crystal & space group & system & theory & E_surf [J/m^2] \\
\hline
PtSi2 & Cmce & (110) surface & r2SCAN meta-GGA & 0.85 \\